First-principles data

| Compound | System | Method | Remark | ¹⁷O QCC (C_Q) [MHz] | Quadrupole asymmetry parameter η |
|---|---|---|---|---|---|
| a-InGaZnO4 (cooling rate 3 K/ps) | O atom (neighbours Zn at 1.94 Å (which has 4 O), Zn at 1.97 Å (4 O), Zn at 2.04 Å (4 O), In at 2.08 Å (5 O); 2.96 Å from the defect) at an O vacancy holding one H (charge +1; as H on metal; the missing O was bonded to 3 In; nearest metals In at 2.1 Å, In at 2.1 Å, In at 2.2 Å, Zn at 2.9 Å and Ga at 3.4 Å) | HSE06 on r2SCAN geometries | such values missed their lab check; a learned potential made the glass; the sign means little, as η is near 1 | 2.53 | 0.99 |